Simulation summary

SNF3 [Pnma] by HSE06+D3(BJ) => calculated band gap 6.08 eV